compound	space group	method	result
Fe$_{3}$Co$_{3}$Si$_{2}$	R3m, no. 160	r²SCAN	mean phonon frequency ⟨ω⟩ for Fe atoms 250 cm^-1; mean phonon frequency ⟨ω⟩ for Co atoms 232 cm^-1; mean phonon frequency ⟨ω⟩ for Si atoms 315 cm^-1
Hf(HPO$_{4}$)$_{2}$·H$_{2}$O	P2$_{1}$/c, no. 14	r2SCAN+rVV10	mean phonon frequency ⟨ω⟩ for Hf atoms 156 cm^-1; mean phonon frequency ⟨ω⟩ for H atoms 1646 cm^-1; mean phonon frequency ⟨ω⟩ for P atoms 654 cm^-1; mean phonon frequency ⟨ω⟩ for O atoms 498 cm^-1
GaAl$_{3}$N$_{4}$	Cm, no. 8	r²SCAN	mean phonon frequency ⟨ω⟩ for Ga atoms 247 cm^-1; mean phonon frequency ⟨ω⟩ for Al atoms 434 cm^-1; mean phonon frequency ⟨ω⟩ for N atoms 619 cm^-1
BaRh$_{2}$Ge$_{4}$S$_{6}$	Pbca, no. 61	r²SCAN	mean phonon frequency ⟨ω⟩ for Ba atoms 79 cm^-1; mean phonon frequency ⟨ω⟩ for Rh atoms 199 cm^-1; mean phonon frequency ⟨ω⟩ for Ge atoms 194 cm^-1; mean phonon frequency ⟨ω⟩ for S atoms 258 cm^-1
MnGa	R$\bar{3}$m, no. 166	r²SCAN	mean phonon frequency ⟨ω⟩ for Mn atoms 191 cm^-1; mean phonon frequency ⟨ω⟩ for Ga atoms 138 cm^-1
MgSn$_{2}$O$_{3}$	Pnma, no. 62	r²SCAN	mean phonon frequency ⟨ω⟩ for Mg atoms 319 cm^-1; mean phonon frequency ⟨ω⟩ for Sn atoms 136 cm^-1; mean phonon frequency ⟨ω⟩ for O atoms 393 cm^-1
Cu$_{3}$P$_{2}$S$_{8}$	P$\bar{3}$m1, no. 164	r2SCAN+rVV10	arithmetic mean of the phonon frequencies 241 cm^-1; Debye temperature Θ$_{D}$ based on the mean phonon frequency ⟨ω⟩ 463 K; width of the largest phonon bandgap 127 cm^-1; E$_{ZPE}$ 44.9 meV/atom; c$_{v}$ at 298 K 0.553 J/g·K
chalcopyrite CdSnAs$_{2}$	I$\bar{4}$2d, no. 122	r2SCAN+rVV10	mean phonon frequency ⟨ω⟩ for Cd atoms 99 cm^-1; mean phonon frequency ⟨ω⟩ for Sn atoms 134 cm^-1; mean phonon frequency ⟨ω⟩ for As atoms 168 cm^-1
half-Heusler LuNiBi	-	r²SCAN	mean phonon frequency ⟨ω⟩ for Lu atoms 107 cm^-1; mean phonon frequency ⟨ω⟩ for Ni atoms 165 cm^-1; mean phonon frequency ⟨ω⟩ for Bi atoms 103 cm^-1
Mg$_{2}$SnSiN$_{4}$	I$\bar{4}$2m, no. 121	r²SCAN	mean phonon frequency ⟨ω⟩ for Mg atoms 352 cm^-1; mean phonon frequency ⟨ω⟩ for Sn atoms 187 cm^-1; mean phonon frequency ⟨ω⟩ for Si atoms 501 cm^-1; mean phonon frequency ⟨ω⟩ for N atoms 575 cm^-1
Zr(C$_{2}$O$_{4}$)(OH)$_{2}$	C2/c, no. 15	r²SCAN	mean phonon frequency ⟨ω⟩ for Zr atoms 232 cm^-1; mean phonon frequency ⟨ω⟩ for H atoms 1649 cm^-1; mean phonon frequency ⟨ω⟩ for C atoms 981 cm^-1; mean phonon frequency ⟨ω⟩ for O atoms 506 cm^-1
2H-CuScO$_{2}$	P6$_{3}$/mmc, no. 194	r²SCAN	mean phonon frequency ⟨ω⟩ for Cu atoms 155 cm^-1; mean phonon frequency ⟨ω⟩ for Sc atoms 271 cm^-1; mean phonon frequency ⟨ω⟩ for O atoms 457 cm^-1
CsBe$_{4}$(BO$_{3}$)$_{3}$	Pnma, no. 62	r²SCAN	mean phonon frequency ⟨ω⟩ for Cs atoms 67 cm^-1; mean phonon frequency ⟨ω⟩ for Be atoms 685 cm^-1; mean phonon frequency ⟨ω⟩ for B atoms 927 cm^-1; mean phonon frequency ⟨ω⟩ for O atoms 553 cm^-1
LaCu$_{2}$O$_{4}$	I4$_{1}$/a, no. 88	r²SCAN	mean phonon frequency ⟨ω⟩ for La atoms 137 cm^-1; mean phonon frequency ⟨ω⟩ for Cu atoms 244 cm^-1; mean phonon frequency ⟨ω⟩ for O atoms 413 cm^-1
AgPd$_{2}$S$_{3}$	P$\bar{3}$m1, no. 164	r²SCAN	mean phonon frequency ⟨ω⟩ for Ag atoms 77 cm^-1; mean phonon frequency ⟨ω⟩ for Pd atoms 167 cm^-1; mean phonon frequency ⟨ω⟩ for S atoms 262 cm^-1
Sr$_{2}$Zn$_{2}$O$_{2}$TeS	P3m1, no. 156	r²SCAN	mean phonon frequency ⟨ω⟩ for Sr atoms 129 cm^-1; mean phonon frequency ⟨ω⟩ for Zn atoms 152 cm^-1; mean phonon frequency ⟨ω⟩ for O atoms 377 cm^-1; mean phonon frequency ⟨ω⟩ for Te atoms 111 cm^-1; mean phonon frequency ⟨ω⟩ for S atoms 207 cm^-1
CaB$_{2}$C$_{2}$	I4/mcm, no. 140	r²SCAN	mean phonon frequency ⟨ω⟩ for Ca atoms 210 cm^-1; mean phonon frequency ⟨ω⟩ for B atoms 748 cm^-1; mean phonon frequency ⟨ω⟩ for C atoms 688 cm^-1
CuAu-ordered CuInTe$_{2}$	-	r2SCAN+rVV10	mean phonon frequency ⟨ω⟩ for Cu atoms 122 cm^-1; mean phonon frequency ⟨ω⟩ for In atoms 116 cm^-1; mean phonon frequency ⟨ω⟩ for Te atoms 115 cm^-1
Mg$_{2}$ScTaO$_{6}$	R3, no. 146	r²SCAN	mean phonon frequency ⟨ω⟩ for Mg atoms 323 cm^-1; mean phonon frequency ⟨ω⟩ for Sc atoms 291 cm^-1; mean phonon frequency ⟨ω⟩ for Ta atoms 179 cm^-1; mean phonon frequency ⟨ω⟩ for O atoms 452 cm^-1
AgPdRhO4	Imma	r²SCAN	mean phonon frequency ⟨ω⟩ for Ag atoms 99 cm^-1; mean phonon frequency ⟨ω⟩ for Pd atoms 250 cm^-1; mean phonon frequency ⟨ω⟩ for Rh atoms 254 cm^-1; mean phonon frequency ⟨ω⟩ for O atoms 471 cm^-1
Mg4In2N	I41/amd	r²SCAN	mean phonon frequency ⟨ω⟩ for Mg atoms 223 cm^-1; mean phonon frequency ⟨ω⟩ for In atoms 105 cm^-1; mean phonon frequency ⟨ω⟩ for N atoms 399 cm^-1
CuAl$_{2}$Cl$_{8}$	P2$_{1}$/c, no. 14	r2SCAN+rVV10	mean phonon frequency ⟨ω⟩ for Cu atoms 145 cm^-1; mean phonon frequency ⟨ω⟩ for Al atoms 358 cm^-1; mean phonon frequency ⟨ω⟩ for Cl atoms 177 cm^-1
Bi$_{4}$V$_{2}$O$_{11}$	P$\bar{1}$, no. 2	r²SCAN	mean phonon frequency ⟨ω⟩ for Bi atoms 96 cm^-1; mean phonon frequency ⟨ω⟩ for V atoms 406 cm^-1; mean phonon frequency ⟨ω⟩ for O atoms 375 cm^-1
IrWO$_{6}$	P2$_{1}$/c, no. 14	r²SCAN	mean phonon frequency ⟨ω⟩ for Ir atoms 226 cm^-1; mean phonon frequency ⟨ω⟩ for W atoms 160 cm^-1; mean phonon frequency ⟨ω⟩ for O atoms 459 cm^-1
USi3	Pm-3m	r²SCAN	mean phonon frequency ⟨ω⟩ for U atoms 122 cm^-1; mean phonon frequency ⟨ω⟩ for Si atoms 252 cm^-1
CaPd(CO$_{3}$)$_{2}$	R$\bar{3}$, no. 148	r²SCAN	mean phonon frequency ⟨ω⟩ for Ca atoms 216 cm^-1; mean phonon frequency ⟨ω⟩ for Pd atoms 153 cm^-1; mean phonon frequency ⟨ω⟩ for C atoms 996 cm^-1; mean phonon frequency ⟨ω⟩ for O atoms 511 cm^-1
YCu$_{6}$O$_{8}$Br	Fm$\bar{3}$m, no. 225	r²SCAN	mean phonon frequency ⟨ω⟩ for Y atoms 193 cm^-1; mean phonon frequency ⟨ω⟩ for Cu atoms 228 cm^-1; mean phonon frequency ⟨ω⟩ for Br atoms 68 cm^-1; mean phonon frequency ⟨ω⟩ for O atoms 450 cm^-1
Li(O$_{2}$)$_{4}$	P2/m, no. 10	r2SCAN+rVV10	arithmetic mean of the phonon frequencies 370 cm^-1; Debye temperature Θ$_{D}$ based on the mean phonon frequency ⟨ω⟩ 709 K; width of the largest phonon bandgap 840 cm^-1; E$_{ZPE}$ 68.8 meV/atom; c$_{v}$ at 298 K 1.32 J/g·K
Sc$_{2}$Te$_{3}$	R$\bar{3}$, no. 148	r2SCAN+rVV10	mean phonon frequency ⟨ω⟩ for Sc atoms 186 cm^-1; mean phonon frequency ⟨ω⟩ for Te atoms 102 cm^-1
ScInF6	R-3	r²SCAN	mean phonon frequency ⟨ω⟩ for Sc atoms 313 cm^-1; mean phonon frequency ⟨ω⟩ for In atoms 186 cm^-1; mean phonon frequency ⟨ω⟩ for F atoms 279 cm^-1
KErS$_{2}$	R$\bar{3}$m, no. 166	r2SCAN+rVV10	mean phonon frequency ⟨ω⟩ for K atoms 133 cm^-1; mean phonon frequency ⟨ω⟩ for Er atoms 107 cm^-1; mean phonon frequency ⟨ω⟩ for S atoms 230 cm^-1
Ca$_{3}$BN$_{3}$	P6$_{3}$/m, no. 176	r²SCAN	mean phonon frequency ⟨ω⟩ for Ca atoms 228 cm^-1; mean phonon frequency ⟨ω⟩ for B atoms 698 cm^-1; mean phonon frequency ⟨ω⟩ for N atoms 486 cm^-1